## Pb0.622Mg0.378Se (Fm-3m), random alloy
r²SCAN+rVV10 results
V/N: 26 Å³ per atom